Task: estimate the PET-MAD-S 1.6 (machine-learned potential) result for AlGa$_2$P$_2$Sb (No. 44).
Answer: bulk modulus B$_0$ 68 GPa

Q: What does LDA give for AsGa2AlSb4 (P-4m2)?
A: The total DOS at the Fermi energy is 0.149 states/eV per atom.